DFT results

crystal, case, functional, smallest ∠(Cl–Hf–N) [deg], ∠(Cl–Hf–N)_max [deg], θ(N–Hf–N) [deg]
gaseous HfCl3(Me-amd), "name: trichloro(N,N'-dimethylacetamidinato)hafnium", ωB97X-D3(BJ), 88, 148, 60